Relaxed structures from a DFT study of the reaction O-H* + SiH2(NEt2)2 → O-SiH2(NEt2)* + HNEt2 (first ligand exchange) on hydroxylated wurtzite ZnO(10-10), with 3.0 terminal OH, 3.0 bridging OH and 3.0 H2O per nm²

They can include metastable forms and reference structures, such as a clean host or a free molecule. Learned potentials proposed many of the starting structures, and made any amorphous part.

A slab (C8H54N2O80SiZn64), relaxed in r2SCAN+rVV10 with the first 88 atoms held:
209
Lattice="12.9027 0 0 0 10.3924 0 0 0 32.5" pbc="T T F"
H 1.854 4.167 6.003
H 8.318 4.17 6.008
H 1.847 9.373 6
H 8.319 9.37 6.008
H 6.069 4.037 6.57
H 12.515 4.037 6.569
H 6.075 9.238 6.571
H 12.517 9.236 6.568
O 1.286 4.003 6.761
O 5.088 4.026 6.765
O 7.744 4.007 6.762
O 11.533 4.026 6.764
O 1.282 9.206 6.76
O 5.092 9.226 6.764
O 7.747 9.205 6.763
O 11.533 9.224 6.76
H 4.942 3.122 7.176
H 11.389 3.121 7.174
H 4.946 8.321 7.171
H 11.388 8.32 7.169
H 1.544 2.453 7.562
H 7.999 2.456 7.565
H 1.546 7.647 7.561
H 8.002 7.651 7.565
O 4.84 1.925 8.349
O 11.291 1.925 8.347
Zn 1.596 5.087 8.326
Zn 8.048 5.091 8.327
O 4.841 7.121 8.347
O 11.292 7.121 8.347
Zn 1.595 10.286 8.326
Zn 8.048 10.287 8.33
Zn 4.858 0.016 8.388
Zn 11.307 0.016 8.384
O 1.598 1.899 8.387
O 8.049 1.902 8.389
Zn 4.857 5.212 8.388
Zn 11.308 5.212 8.388
O 1.599 7.095 8.386
O 8.051 7.097 8.39
Zn 3.285 2.573 9.286
Zn 6.37 2.577 9.334
Zn 9.738 2.574 9.289
Zn 12.822 2.575 9.333
O 3.223 4.545 9.29
O 9.675 4.546 9.292
Zn 3.287 7.769 9.285
Zn 6.372 7.772 9.333
Zn 9.739 7.77 9.288
Zn 12.823 7.772 9.332
O 3.223 9.742 9.289
O 9.676 9.742 9.292
O 0.008 4.541 9.365
O 6.46 4.542 9.366
O 0.007 9.737 9.365
O 6.46 9.737 9.367
O 3.217 1.942 11.145
O 9.669 1.943 11.146
O 3.217 7.139 11.144
O 9.669 7.139 11.147
O 0 1.941 11.18
O 6.451 1.942 11.181
Zn 0.002 5.164 11.217
Zn 3.221 5.161 11.169
Zn 6.453 5.164 11.218
Zn 9.673 5.161 11.171
O 0 7.138 11.18
O 6.451 7.138 11.181
Zn 0.001 10.359 11.217
Zn 3.221 10.357 11.169
Zn 6.452 10.36 11.218
Zn 9.673 10.357 11.171
Zn 1.617 2.58 12.08
Zn 4.825 2.575 12.082
Zn 8.068 2.58 12.08
Zn 11.278 2.576 12.082
O 1.624 4.546 12.136
O 4.824 4.545 12.131
O 8.075 4.546 12.136
O 11.277 4.545 12.132
Zn 1.617 7.776 12.079
Zn 4.826 7.771 12.081
Zn 8.068 7.777 12.08
Zn 11.279 7.772 12.082
O 1.623 9.742 12.136
O 4.824 9.74 12.131
O 8.075 9.743 12.136
O 11.276 9.74 12.132
O 8.052 1.966 13.949
O 8.07 7.161 13.937
Zn 8.068 0.001 13.981
O 1.597 1.96 13.957
O 4.815 1.964 13.956
O 11.306 1.96 13.957
Zn 1.605 5.181 14.006
Zn 4.796 5.177 13.992
Zn 8.061 5.197 13.975
Zn 11.318 5.178 13.992
O 4.814 7.149 13.95
O 1.609 7.15 13.955
O 11.32 7.15 13.959
Zn 1.609 10.378 13.997
Zn 4.811 10.383 13.98
Zn 11.314 10.378 13.984
Zn 6.444 7.799 14.831
Zn 0.003 2.577 14.936
Zn 3.202 2.595 14.9
Zn 6.436 2.573 14.886
Zn 9.676 2.585 14.859
O 6.446 4.545 14.874
O 9.673 4.557 14.884
Zn 0.021 7.759 14.947
Zn 3.207 7.754 14.93
Zn 9.691 7.785 14.852
O 0.006 9.742 14.939
O 3.217 9.733 14.916
O 6.447 9.772 14.892
O 9.681 9.755 14.885
O 0.008 4.556 14.978
O 3.202 4.57 14.977
Zn 6.365 0.004 16.746
Zn 9.775 0.002 16.724
O 3.199 1.953 16.741
O 9.662 1.967 16.709
Zn 6.367 5.203 16.697
Zn 9.744 5.201 16.712
O 6.481 7.164 16.675
O 9.675 7.163 16.704
O 12.887 1.949 16.81
O 6.43 1.974 16.767
O 0.045 7.14 16.822
O 3.213 7.148 16.794
Zn 3.289 10.373 16.764
Zn 12.842 10.359 16.809
Zn 3.235 5.184 16.866
Zn 12.859 5.171 16.865
Zn 8.068 7.77 17.638
O 8.069 9.763 17.642
Zn 8.06 2.487 17.717
Zn 4.806 2.631 17.695
Zn 11.257 2.627 17.702
O 4.862 4.54 17.71
O 8.05 4.521 17.674
O 11.242 4.543 17.731
Zn 4.852 7.819 17.66
Zn 11.304 7.8 17.709
O 1.624 9.71 17.694
O 4.849 9.73 17.72
O 11.27 9.714 17.728
Zn 1.608 2.489 17.786
O 1.593 4.499 17.852
Zn 1.61 7.7 17.92
H 8.042 4.953 18.545
H 1.675 10.262 18.522
H 8.11 10.304 18.476
H 1.572 4.808 18.842
H 5.162 5.689 18.783
H 4.748 0.534 18.905
H 11.164 0.513 18.896
H 10.913 5.689 18.898
O 5.351 6.596 19.197
O 1.94 1.392 19.338
O 4.599 1.437 19.318
O 8.352 1.441 19.311
O 11.018 1.418 19.309
H 6.332 6.639 19.336
O 10.673 6.587 19.285
H 2.338 7.166 19.338
H 9.679 6.616 19.378
O 8.033 6.872 19.375
H 3.619 1.437 19.523
H 10.041 1.438 19.509
O 0.148 7.6 19.719
H 12.264 3.993 19.848
H 3.629 8.548 19.878
H 7.757 1.598 20.049
H 1.331 1.482 20.076
H 3.316 3.903 20.139
H 3.688 5.624 20.082
H 12.161 7.407 20.053
H 8.001 7.434 20.156
N 1.705 5.205 20.505
C 3.137 4.869 20.633
Si 1.363 6.985 20.744
C 12.355 4.209 20.915
C 3.555 8.828 20.93
H 3.349 9.907 20.937
H 5.689 9.107 21.04
H 11.842 5.15 21.11
H 1.364 3.286 21.232
C 0.905 4.278 21.33
H 11.839 3.418 21.464
N 2.444 8.103 21.529
H 5.139 7.514 21.598
C 4.906 8.579 21.595
H 0.449 6.802 21.932
H 4.771 4.678 22.016
C 3.687 4.809 22.054
H 0.312 9.764 22.104
H 1.788 0.346 22.166
H 0.968 4.542 22.393
H 3.275 3.975 22.624
H 3.477 5.737 22.59
H 4.933 8.945 22.623
C 1.221 9.957 22.678
C 2.04 8.675 22.817
H 1.454 7.934 23.361
H 2.932 8.871 23.422
H 0.936 10.346 23.659

A slab (C8H54N2O80SiZn64), relaxed in r2SCAN+rVV10 with the first 88 atoms held:
209
Lattice="12.9027 0 0 0 10.3924 0 0 0 32.5" pbc="T T F"
H 1.854 4.167 6.003
H 8.318 4.17 6.008
H 1.847 9.373 6
H 8.319 9.37 6.008
H 6.069 4.037 6.57
H 12.515 4.037 6.569
H 6.075 9.238 6.571
H 12.517 9.236 6.568
O 1.286 4.003 6.761
O 5.088 4.026 6.765
O 7.744 4.007 6.762
O 11.533 4.026 6.764
O 1.282 9.206 6.76
O 5.092 9.226 6.764
O 7.747 9.205 6.763
O 11.533 9.224 6.76
H 4.942 3.122 7.176
H 11.389 3.121 7.174
H 4.946 8.321 7.171
H 11.388 8.32 7.169
H 1.544 2.453 7.562
H 7.999 2.456 7.565
H 1.546 7.647 7.561
H 8.002 7.651 7.565
O 4.84 1.925 8.349
O 11.291 1.925 8.347
Zn 1.596 5.087 8.326
Zn 8.048 5.091 8.327
O 4.841 7.121 8.347
O 11.292 7.121 8.347
Zn 1.595 10.286 8.326
Zn 8.048 10.287 8.33
Zn 4.858 0.016 8.388
Zn 11.307 0.016 8.384
O 1.598 1.899 8.387
O 8.049 1.902 8.389
Zn 4.857 5.212 8.388
Zn 11.308 5.212 8.388
O 1.599 7.095 8.386
O 8.051 7.097 8.39
Zn 3.285 2.573 9.286
Zn 6.37 2.577 9.334
Zn 9.738 2.574 9.289
Zn 12.822 2.575 9.333
O 3.223 4.545 9.29
O 9.675 4.546 9.292
Zn 3.287 7.769 9.285
Zn 6.372 7.772 9.333
Zn 9.739 7.77 9.288
Zn 12.823 7.772 9.332
O 3.223 9.742 9.289
O 9.676 9.742 9.292
O 0.008 4.541 9.365
O 6.46 4.542 9.366
O 0.007 9.737 9.365
O 6.46 9.737 9.367
O 3.217 1.942 11.145
O 9.669 1.943 11.146
O 3.217 7.139 11.144
O 9.669 7.139 11.147
O 0 1.941 11.18
O 6.451 1.942 11.181
Zn 0.002 5.164 11.217
Zn 3.221 5.161 11.169
Zn 6.453 5.164 11.218
Zn 9.673 5.161 11.171
O 0 7.138 11.18
O 6.451 7.138 11.181
Zn 0.001 10.359 11.217
Zn 3.221 10.357 11.169
Zn 6.452 10.36 11.218
Zn 9.673 10.357 11.171
Zn 1.617 2.58 12.08
Zn 4.825 2.575 12.082
Zn 8.068 2.58 12.08
Zn 11.278 2.576 12.082
O 1.624 4.546 12.136
O 4.824 4.545 12.131
O 8.075 4.546 12.136
O 11.277 4.545 12.132
Zn 1.617 7.776 12.079
Zn 4.826 7.771 12.081
Zn 8.068 7.777 12.08
Zn 11.279 7.772 12.082
O 1.623 9.742 12.136
O 4.824 9.74 12.131
O 8.075 9.743 12.136
O 11.276 9.74 12.132
O 1.596 1.964 13.954
O 4.839 1.96 13.957
O 8.05 1.963 13.953
O 11.298 1.96 13.959
Zn 1.608 5.188 13.991
Zn 4.839 5.183 13.983
Zn 8.058 5.191 13.987
Zn 11.297 5.183 13.985
O 1.597 7.158 13.952
O 4.843 7.155 13.953
O 8.049 7.159 13.95
O 11.298 7.156 13.959
Zn 1.607 10.387 13.989
Zn 4.838 10.381 13.983
Zn 8.058 10.388 13.987
Zn 11.297 10.38 13.984
Zn 0 2.583 14.923
Zn 3.214 2.583 14.881
Zn 6.446 2.581 14.911
Zn 9.671 2.583 14.873
O 0.002 4.56 14.936
O 3.222 4.555 14.904
O 6.454 4.558 14.925
O 9.673 4.555 14.897
Zn 0.002 7.774 14.923
Zn 3.218 7.781 14.872
Zn 6.447 7.777 14.911
Zn 9.669 7.781 14.868
O 0.003 9.753 14.934
O 3.22 9.754 14.904
O 6.452 9.754 14.924
O 9.674 9.753 14.897
O 3.206 1.957 16.729
O 9.662 1.961 16.724
Zn 9.746 5.192 16.739
O 3.221 7.16 16.715
O 9.655 7.157 16.717
Zn 9.747 10.388 16.739
O 6.443 1.963 16.787
O 12.899 1.964 16.803
Zn 3.305 5.195 16.75
Zn 6.38 5.189 16.782
Zn 12.839 5.187 16.801
O 0 7.164 16.806
O 6.447 7.16 16.786
Zn 3.298 10.386 16.751
Zn 6.379 10.383 16.782
Zn 12.839 10.384 16.792
Zn 8.069 2.509 17.748
Zn 4.812 2.632 17.696
Zn 11.267 2.632 17.701
O 1.625 4.516 17.686
O 4.837 4.539 17.731
O 8.069 4.515 17.691
O 11.273 4.541 17.727
Zn 4.819 7.829 17.702
Zn 11.26 7.831 17.686
O 1.621 9.708 17.697
O 4.833 9.74 17.737
O 8.069 9.71 17.685
O 11.277 9.742 17.731
Zn 1.622 2.516 17.776
Zn 1.636 7.697 17.773
Zn 8.067 7.704 17.754
H 1.697 5.083 18.507
H 8.114 5.065 18.517
H 1.667 10.254 18.525
H 8.116 10.27 18.505
H 4.731 0.542 18.907
H 11.167 0.525 18.886
H 4.768 5.749 18.92
H 11.15 5.731 18.885
O 1.934 1.437 19.342
O 4.59 1.445 19.324
O 8.348 1.422 19.319
O 11.022 1.425 19.317
O 2.012 6.593 19.296
O 4.612 6.65 19.328
O 8.355 6.63 19.333
O 10.992 6.637 19.294
H 10.043 1.438 19.513
H 3.608 1.462 19.52
H 3.612 6.648 19.487
H 10.009 6.644 19.494
H 0.01 8.579 19.827
H 7.72 1.56 20.033
H 1.369 1.618 20.098
H 1.454 6.712 20.086
H 7.766 6.795 20.074
H 12.794 4.611 20.17
H 10.678 3.784 20.495
C 0.113 8.933 20.856
H 1.151 9.239 21.008
H 12.385 9.819 20.961
H 9.333 4.589 21.275
C 10.265 4.043 21.474
Si 12.834 5.065 21.589
H 11.574 7.526 21.58
H 9.281 2.13 21.679
N 0.546 6.666 21.843
C 12.583 7.85 21.836
N 11.222 4.92 22.139
C 9.963 2.765 22.247
H 2.509 6.066 22.236
H 0.948 4.206 22.276
H 2.262 7.793 22.262
H 10.88 2.2 22.427
C 1.812 6.842 22.565
H 9.546 6.999 22.653
H 12.535 8.277 22.847
H 9.496 2.978 23.211
H 8.666 5.567 23.196
C 10.828 5.439 23.442
C 9.516 6.216 23.413
H 11.627 6.1 23.789
C 1.67 6.789 24.081
H 10.754 4.634 24.187
H 1.299 5.81 24.393
H 9.336 6.682 24.383
H 0.976 7.547 24.447
H 2.634 6.957 24.565

A slab (C8H54N2O80SiZn64), relaxed in r2SCAN+rVV10 with the first 88 atoms held:
209
Lattice="12.9027 0 0 0 10.3924 0 0 0 32.5" pbc="T T F"
H 1.854 4.167 6.003
H 8.318 4.17 6.008
H 1.847 9.373 6
H 8.319 9.37 6.008
H 6.069 4.037 6.57
H 12.515 4.037 6.569
H 6.075 9.238 6.571
H 12.517 9.236 6.568
O 1.286 4.003 6.761
O 5.088 4.026 6.765
O 7.744 4.007 6.762
O 11.533 4.026 6.764
O 1.282 9.206 6.76
O 5.092 9.226 6.764
O 7.747 9.205 6.763
O 11.533 9.224 6.76
H 4.942 3.122 7.176
H 11.389 3.121 7.174
H 4.946 8.321 7.171
H 11.388 8.32 7.169
H 1.544 2.453 7.562
H 7.999 2.456 7.565
H 1.546 7.647 7.561
H 8.002 7.651 7.565
O 4.84 1.925 8.349
O 11.291 1.925 8.347
Zn 1.596 5.087 8.326
Zn 8.048 5.091 8.327
O 4.841 7.121 8.347
O 11.292 7.121 8.347
Zn 1.595 10.286 8.326
Zn 8.048 10.287 8.33
Zn 4.858 0.016 8.388
Zn 11.307 0.016 8.384
O 1.598 1.899 8.387
O 8.049 1.902 8.389
Zn 4.857 5.212 8.388
Zn 11.308 5.212 8.388
O 1.599 7.095 8.386
O 8.051 7.097 8.39
Zn 3.285 2.573 9.286
Zn 6.37 2.577 9.334
Zn 9.738 2.574 9.289
Zn 12.822 2.575 9.333
O 3.223 4.545 9.29
O 9.675 4.546 9.292
Zn 3.287 7.769 9.285
Zn 6.372 7.772 9.333
Zn 9.739 7.77 9.288
Zn 12.823 7.772 9.332
O 3.223 9.742 9.289
O 9.676 9.742 9.292
O 0.008 4.541 9.365
O 6.46 4.542 9.366
O 0.007 9.737 9.365
O 6.46 9.737 9.367
O 3.217 1.942 11.145
O 9.669 1.943 11.146
O 3.217 7.139 11.144
O 9.669 7.139 11.147
O 0 1.941 11.18
O 6.451 1.942 11.181
Zn 0.002 5.164 11.217
Zn 3.221 5.161 11.169
Zn 6.453 5.164 11.218
Zn 9.673 5.161 11.171
O 0 7.138 11.18
O 6.451 7.138 11.181
Zn 0.001 10.359 11.217
Zn 3.221 10.357 11.169
Zn 6.452 10.36 11.218
Zn 9.673 10.357 11.171
Zn 1.617 2.58 12.08
Zn 4.825 2.575 12.082
Zn 8.068 2.58 12.08
Zn 11.278 2.576 12.082
O 1.624 4.546 12.136
O 4.824 4.545 12.131
O 8.075 4.546 12.136
O 11.277 4.545 12.132
Zn 1.617 7.776 12.079
Zn 4.826 7.771 12.081
Zn 8.068 7.777 12.08
Zn 11.279 7.772 12.082
O 1.623 9.742 12.136
O 4.824 9.74 12.131
O 8.075 9.743 12.136
O 11.276 9.74 12.132
O 8.049 7.159 13.949
O 1.595 1.963 13.953
O 4.838 1.96 13.956
O 8.05 1.963 13.953
O 11.298 1.96 13.958
Zn 1.607 5.188 13.992
Zn 4.838 5.183 13.984
Zn 8.058 5.191 13.987
Zn 11.297 5.183 13.985
O 1.597 7.158 13.951
O 4.842 7.155 13.953
O 11.298 7.156 13.958
Zn 1.606 10.387 13.99
Zn 4.837 10.381 13.983
Zn 8.058 10.388 13.988
Zn 11.297 10.38 13.985
Zn -0.001 2.581 14.925
Zn 3.214 2.583 14.881
Zn 6.446 2.581 14.911
Zn 9.67 2.583 14.874
O 0.002 4.559 14.936
O 3.222 4.555 14.903
O 6.453 4.557 14.924
O 9.672 4.555 14.897
Zn 0.002 7.773 14.924
Zn 3.217 7.78 14.873
Zn 6.447 7.777 14.909
Zn 9.669 7.78 14.867
O 0.003 9.752 14.934
O 3.219 9.753 14.903
O 6.451 9.754 14.923
O 9.673 9.753 14.897
O 3.205 1.956 16.728
O 9.662 1.961 16.725
Zn 9.746 5.191 16.74
O 3.219 7.159 16.716
O 9.654 7.156 16.715
Zn 9.746 10.388 16.739
O 6.442 1.963 16.786
O 12.898 1.962 16.804
Zn 3.304 5.194 16.751
Zn 6.381 5.188 16.781
Zn 12.839 5.185 16.802
O 0 7.161 16.805
O 6.448 7.159 16.783
Zn 3.296 10.384 16.752
Zn 6.379 10.384 16.78
Zn 12.838 10.382 16.794
Zn 8.067 2.508 17.749
Zn 4.811 2.631 17.696
Zn 11.266 2.63 17.704
O 1.625 4.511 17.684
O 4.837 4.538 17.731
O 8.069 4.514 17.691
O 11.273 4.539 17.728
Zn 4.82 7.83 17.697
Zn 11.259 7.831 17.685
O 1.62 9.704 17.698
O 4.833 9.74 17.735
O 8.068 9.709 17.682
O 11.276 9.741 17.731
Zn 1.621 2.513 17.777
Zn 1.633 7.693 17.778
Zn 8.067 7.704 17.752
H 1.699 5.079 18.504
H 8.113 5.064 18.517
H 1.666 10.248 18.527
H 8.114 10.27 18.502
H 4.731 0.541 18.908
H 11.166 0.524 18.891
H 4.774 5.749 18.915
H 11.154 5.73 18.886
O 1.934 1.432 19.341
O 4.59 1.444 19.323
O 8.343 1.416 19.316
O 11.021 1.424 19.321
O 2.017 6.581 19.294
O 8.354 6.631 19.331
O 10.995 6.637 19.29
O 4.619 6.651 19.323
H 10.043 1.437 19.518
H 3.608 1.46 19.519
H 3.619 6.648 19.48
H 10.014 6.644 19.495
H 0.006 8.506 19.83
H 7.711 1.55 20.028
H 1.376 1.62 20.101
H 1.465 6.671 20.092
H 7.764 6.798 20.072
H 12.812 4.587 20.224
H 10.655 3.847 20.482
C 0.117 8.873 20.853
H 1.148 9.207 20.988
H 12.37 9.746 20.956
H 9.305 4.671 21.233
C 10.227 4.115 21.453
H 3.07 5.465 21.532
H 9.227 2.209 21.639
Si 12.822 5.035 21.647
H 11.607 7.456 21.604
C 12.613 7.794 21.85
N 0.594 6.62 21.883
N 11.181 4.984 22.132
H 2.278 7.816 22.142
C 9.893 2.844 22.225
H 10.801 2.275 22.438
H 0.812 4.093 22.377
C 2.908 5.823 22.551
C 1.849 6.913 22.591
H 9.545 7.095 22.649
H 3.852 6.235 22.91
H 12.573 8.232 22.859
H 8.625 5.668 23.141
H 9.397 3.065 23.172
H 2.652 4.971 23.177
C 10.776 5.494 23.435
C 9.481 6.297 23.393
H 1.626 7.171 23.638
H 11.583 6.134 23.806
H 10.673 4.681 24.169
H 9.282 6.747 24.367

A slab (C8H54N2O80SiZn64), relaxed in r2SCAN+rVV10 with the first 88 atoms held:
209
Lattice="12.9027 0 0 0 10.3924 0 0 0 32.5" pbc="T T F"
H 1.854 4.167 6.003
H 8.318 4.17 6.008
H 1.847 9.373 6
H 8.319 9.37 6.009
H 6.069 4.037 6.57
H 12.515 4.037 6.569
H 6.075 9.238 6.571
H 12.516 9.236 6.568
O 1.286 4.004 6.761
O 5.088 4.026 6.765
O 7.744 4.007 6.762
O 11.533 4.026 6.764
O 1.282 9.206 6.76
O 5.092 9.226 6.764
O 7.748 9.205 6.763
O 11.533 9.224 6.76
H 4.942 3.122 7.176
H 11.389 3.121 7.174
H 4.946 8.321 7.171
H 11.388 8.32 7.169
H 1.544 2.453 7.562
H 7.999 2.456 7.565
H 1.546 7.647 7.561
H 8.002 7.651 7.565
O 4.84 1.925 8.349
O 11.291 1.925 8.347
Zn 1.596 5.087 8.326
Zn 8.048 5.091 8.327
O 4.842 7.121 8.347
O 11.292 7.121 8.347
Zn 1.596 10.286 8.326
Zn 8.048 10.287 8.33
Zn 4.858 0.016 8.388
Zn 11.308 0.016 8.384
O 1.598 1.9 8.387
O 8.049 1.902 8.39
Zn 4.858 5.212 8.388
Zn 11.308 5.212 8.388
O 1.599 7.095 8.386
O 8.051 7.097 8.39
Zn 3.285 2.573 9.286
Zn 6.37 2.577 9.334
Zn 9.738 2.574 9.288
Zn 12.822 2.575 9.333
O 3.223 4.545 9.29
O 9.675 4.546 9.292
Zn 3.287 7.769 9.285
Zn 6.372 7.772 9.333
Zn 9.739 7.77 9.288
Zn 12.823 7.772 9.332
O 3.223 9.742 9.289
O 9.676 9.742 9.292
O 0.008 4.541 9.365
O 6.46 4.542 9.366
O 0.007 9.737 9.365
O 6.46 9.737 9.367
O 3.217 1.942 11.145
O 9.669 1.943 11.146
O 3.217 7.139 11.144
O 9.669 7.139 11.147
O 0 1.941 11.18
O 6.451 1.942 11.182
Zn 0.002 5.164 11.217
Zn 3.221 5.161 11.169
Zn 6.453 5.164 11.218
Zn 9.673 5.161 11.171
O 0 7.138 11.18
O 6.451 7.138 11.181
Zn 0.001 10.359 11.217
Zn 3.221 10.357 11.169
Zn 6.452 10.36 11.218
Zn 9.673 10.357 11.171
Zn 1.617 2.58 12.08
Zn 4.825 2.576 12.082
Zn 8.068 2.58 12.08
Zn 11.278 2.576 12.082
O 1.624 4.546 12.136
O 4.824 4.545 12.131
O 8.075 4.546 12.136
O 11.277 4.545 12.132
Zn 1.617 7.776 12.079
Zn 4.826 7.771 12.081
Zn 8.068 7.777 12.08
Zn 11.279 7.772 12.082
O 1.624 9.742 12.136
O 4.824 9.74 12.131
O 8.075 9.743 12.136
O 11.276 9.74 12.132
O 1.594 1.962 13.953
O 4.84 1.958 13.954
O 8.051 1.963 13.952
O 11.299 1.96 13.959
Zn 1.606 5.189 13.99
Zn 4.842 5.185 13.981
Zn 8.06 5.191 13.987
Zn 11.295 5.184 13.984
O 1.595 7.159 13.952
O 4.84 7.157 13.956
O 8.049 7.16 13.953
O 11.295 7.157 13.957
Zn 1.605 10.386 13.991
Zn 4.837 10.378 13.984
Zn 8.06 10.387 13.989
Zn 11.296 10.38 13.985
Zn 0.001 2.577 14.929
Zn 3.214 2.581 14.877
Zn 6.446 2.58 14.908
Zn 9.671 2.582 14.874
O 0 4.556 14.928
O 3.224 4.554 14.893
O 6.454 4.557 14.923
O 9.673 4.555 14.899
Zn 3.214 7.78 14.877
Zn 6.446 7.776 14.914
Zn 9.669 7.781 14.874
Zn 12.901 7.777 14.92
O 0.001 9.756 14.938
O 3.219 9.752 14.905
O 6.453 9.753 14.922
O 9.674 9.753 14.904
O 3.209 1.956 16.721
O 9.664 1.96 16.724
Zn 3.309 5.193 16.736
Zn 9.749 5.193 16.74
O 3.205 7.157 16.723
O 9.66 7.158 16.724
Zn 9.753 10.387 16.748
O -0.001 1.967 16.811
O 6.443 1.961 16.783
Zn 6.382 5.187 16.781
Zn 12.837 5.184 16.789
O 6.442 7.159 16.791
O 12.891 7.159 16.797
Zn 3.297 10.384 16.755
Zn 6.378 10.381 16.779
Zn 12.835 10.386 16.801
Zn 8.067 2.508 17.742
Zn 4.812 2.631 17.696
Zn 11.268 2.636 17.708
O 1.63 4.509 17.658
O 4.835 4.539 17.73
O 8.07 4.515 17.686
O 11.278 4.545 17.732
Zn 4.808 7.821 17.704
Zn 11.264 7.829 17.703
O 1.616 9.708 17.699
O 4.835 9.73 17.731
O 8.069 9.71 17.687
O 11.28 9.739 17.748
Zn 1.629 2.504 17.788
Zn 1.612 7.708 17.768
Zn 8.067 7.703 17.752
H 1.698 5.08 18.472
H 8.117 5.068 18.511
H 1.678 10.264 18.526
H 8.109 10.265 18.511
H 4.761 0.542 18.907
H 11.146 0.544 18.913
H 4.733 5.734 18.915
H 11.168 5.724 18.891
O 1.983 1.381 19.314
O 4.589 1.442 19.315
O 8.345 1.431 19.322
O 10.981 1.449 19.318
O 1.955 6.609 19.3
O 4.577 6.634 19.329
O 8.366 6.624 19.326
O 11.018 6.625 19.317
H 3.582 1.43 19.448
H 9.992 1.457 19.492
H 3.582 6.638 19.493
H 10.034 6.639 19.503
H 7.753 1.597 20.06
H 0.13 3.964 20.082
H 1.393 6.617 20.088
H 7.776 6.784 20.067
H 1.58 1.629 20.165
H 2.55 4.154 20.572
H 12.853 0.182 21.071
Si 1.183 4.056 21.125
H 12.34 7.781 21.415
H 11.927 2.482 21.48
H 3.822 2.259 21.731
H 11.756 5.353 21.686
N 1.058 2.522 21.933
N 0.899 5.548 21.946
C 12.483 0.503 22.048
H 11.434 0.21 22.118
C 12.606 2.013 22.195
H 2.92 5.912 22.223
C 12.435 5.852 22.383
C 12.123 7.339 22.389
H 1.9 7.289 22.559
H 11.063 7.495 22.598
C 3.445 2.554 22.711
C 1.974 6.203 22.69
H 3.528 3.64 22.793
H 0.127 10.357 22.822
H 2.037 0.97 22.928
C 2.025 2.065 22.934
H 12.282 2.312 23.204
H 12.692 7.873 23.152
H 12.232 5.431 23.379
H 4.096 2.117 23.471
H 1.684 2.361 23.94
C 2.006 5.875 24.179
H 2.07 4.796 24.341
H 1.11 6.237 24.688
H 2.87 6.344 24.655
